Task: estimate the transition-state theory on RPBE with r²SCAN+rVV10's prefactor result for a single Ti adatom on Zn(0001) (remark: the same calculation in r2SCAN+rVV10 missed its lab check on barriers; functionals disagree on its spin).
Answer: rate per path of hopping in the easiest direction (25 °C) 350 s⁻¹, rate per path of hopping in the easiest direction (100 °C) 41000 s⁻¹, rate per path of hopping in the easiest direction (250 °C) 9.6e+06 s⁻¹ and rate per path of hopping in the easiest direction (400 °C) 2e+08 s⁻¹

Task: estimate the transition-state theory on rev-vdW-DF2 with r²SCAN+rVV10's prefactor result for a single Fe adatom on uncoated GaN(10-10) (remark: the same calculation in r2SCAN+rVV10 missed its lab check on barriers; the adatom is metastable, as it's lower once it enters or rearranges the surface).
Answer: rate per path of hopping in the easiest direction (25 °C) 3.9e+07 s⁻¹, rate per path of hopping in the easiest direction (100 °C) 3.7e+08 s⁻¹, rate per path of hopping in the easiest direction (250 °C) 4.7e+09 s⁻¹ and rate per path of hopping in the easiest direction (400 °C) 2e+10 s⁻¹